DFT (r2SCAN) predicts that CoDy2Ge2 (space group #12) has a mean Bader atomic volume of dysprosium of 17.5 Å3, a mean Bader atomic volume of cobalt of 16.0 Å3 and a mean Bader atomic volume of germanium of 23.5 Å3.

DFT (r2SCAN) gives Mg7In6 (space group R-3m) a mean Bader atomic volume of magnesium of 9.4 Å3 and a mean Bader atomic volume of indium of 36.8 Å3.

r²SCAN+U+rVV10 predicts that cesium tetraiodoferrate(III) (space group #14) has a mean Bader atomic volume of cesium of 41.4 Å3, a mean Bader atomic volume of iron of 14.1 Å3 and a mean Bader atomic volume of iodine of 50.4 Å3.

DFT (r2SCAN) gives Pd5TeSe8 (space group Cm) a mean Bader atomic volume of palladium of 16.0 Å3, a mean Bader atomic volume of tellurium of 36.1 Å3 and a mean Bader atomic volume of selenium of 23.9 Å3.